DFT results

[r2SCAN] LiTiB3 [R-3m]: mean atomic volume = 9.8 Å³ per atom
[r2SCAN+rVV10] InSnS2Cl [Pnma, #62]: mean atomic volume = 25.1 Å³ per atom
[r2SCAN+rVV10] Ac2O2Te [I4/mmm, #139], (001) surface: surface energy γ = 0.86 J/m2
[r2SCAN] La6Sn2C [Fm-3m, #225]: formation energy from the elements = -0.58 eV per atom
[r2SCAN] Ni2In2Ga [P-3m1, #164], (01-12) surface, spin-restricted: electron work function = 4.66 eV
[r2SCAN+rVV10] Ca2Be2As2S [R-3m, #166]: modulus of rigidity (G) = 52 GPa, Young's modulus E = 125 GPa
[r2SCAN] Hf2Ni3Pd3 [P3m1]: formation energy from the elements = -0.64 eV per atom
[r2SCAN] Ti4RuO10 [P4_2/mnm, #136], (100) surface: valence band maximum below the vacuum level = 6.20 eV
[r2SCAN] CsGaS2-mC16 [C2/c, #15]: modulus of rigidity (G) = 8 GPa, Young's modulus E = 21 GPa
[r2SCAN] Ti2Mo4CoAl [R-3m, #166], (11-26) surface: electron work function = 3.79 eV
[r2SCAN] In2Zr7N8 [P-6m2]: mean atomic volume = 13.8 Å³ per atom
[r2SCAN+U, scaled to measurement] ZnGa2S4 [Fd-3m]: Mn²⁺ luminescence energy from r2SCAN+U = 2.05 eV